rutile TiO2 supercell (16 formula units) containing 1 interstitial Li plus 1 Y substituting for Ti, lowest in energy of the arrangements tried, relaxed to σij = 0, P1 space group, indexed on the ideal rutile cell with a ≤ b / r²SCAN+rVV10 (remark: not checked against measurements; the rutile cell can't hold a distortion that may lower it; undoped rutile TiO2 comes out much too soft; includes local shifts around the defects) / average polar displacement of Ti along a: 0.011 Å / average b-axis polar displacement of titanium atoms: 0.015 Å / average polar displacement of Ti along c: 0.008 Å / ionic polarisation using formal charges: 4.1 μC/cm2
perovskite CaTiO3 with 1 Ca replaced by Bi and 1 Ti by Sc in a supercell of 8 formula units, one quasirandom arrangement, vanishing stress tensor, sp. gr. P1, pseudocubic directions labeled so that a ≤ b ≤ c / LDA (remark: not checked against measurements; the perovskite cell's tilts and polarity may come from its cation order; functionals disagree on how polar it is; includes local shifts around the defects) / average polar displacement of Ti along a: 0.018 Å / average b-axis polar displacement of titanium atoms: 0.026 Å / average polar displacement of Ti along c: 0.014 Å
TiO2 in the rutile structure with Ti partially replaced by Al and Mo (2 and 1, respectively, in 8 formula units), lowest in energy of the arrangements tried, relaxed to σij = 0, C2 space group, indexed on the ideal rutile cell with a ≤ b / PBEsol (remark: not checked against measurements; functionals give different space groups; undoped rutile TiO2 comes out much too soft; includes local shifts around the defects) / average polar displacement of Ti along a: 0.026 Å / average b-axis polar displacement of titanium atoms: 0.026 Å / average polar displacement of Ti along c: 0.000 Å
TiO2 (anatase, 16 f.u.) with Ti partially replaced by 1 Bi and 1 Ta, lowest in energy of the arrangements tried, cell shape and volume relaxed, space group P1, parent anatase cell axes with a ≤ b / PBEsol (remark: not checked against measurements; includes local shifts around the defects) / average polar displacement of Ti along a: 0.006 Å / average b-axis polar displacement of titanium atoms: 0.009 Å / average polar displacement of Ti along c: 0.028 Å